Within LDA, polar orthorhombic (Pca21) ZrO2 with Ti on 3.12% of the cation sites (stress-free, one quasi-random Zr31TiO64 cell, uniform polarization reversal with oxygen crossing the cation planes, through Pbcm) (remark: the same calculation in r2SCAN+rVV10 missed its lab check; real films switch at far lower fields) is found to have a theoretical intrinsic coercivity from the steepest slope of the polarization-reversal path, forward of 13.8 MV/cm and an intrinsic Ec from the steepest slope of the path (backward) of 13.9 MV/cm.
the polar Pca2₁ phase of HfO₂ with 6.25 cat.% Ce (biaxially strained (0%) (111) film, single Hf₃₀Ce₂O₆₄ SQS, coherent polarization reversal through the tetragonal structure) was studied in GGA-PBEsol (remark: the same calculation in r2SCAN+rVV10 missed its lab check; real films switch at far lower fields), where its theoretical intrinsic coercivity from the steepest slope of the polarization-reversal path, forward equals 15.5 MV/cm and its intrinsic Ec from the steepest slope of the path (backward) equals 15.4 MV/cm.
Within r2SCAN+rVV10, wurtzite AlN alloyed with Y at 25% of the cation sites (fully relaxed, one Al₃₆Y₁₂N₄₈ SQS, uniform switching through the layered hexagonal (P6_3/mmc) structure) (remark: this method missed its lab check; real films switch at far lower fields) is found to have a theoretical intrinsic coercivity from the steepest slope of the polarization-reversal path, forward of 27.2 MV/cm and an intrinsic Ec from the steepest slope of the path (backward) of 24.8 MV/cm.
the polar Pca2₁ phase of HfO₂ with 3.12 cat.% Cd and compensating vacancies on 1.56% of O sites (fully relaxed, one Hf₃₁CdO₆₃ SQS, uniform switching through the tetragonal P4_2/nmc structure) was studied in r2SCAN+rVV10 (remark: this method missed its lab check; real films switch at far lower fields), where its theoretical intrinsic coercivity from the steepest slope of the polarization-reversal path, forward equals 16.4 MV/cm and its intrinsic Ec from the steepest slope of the path (backward) equals 13.9 MV/cm.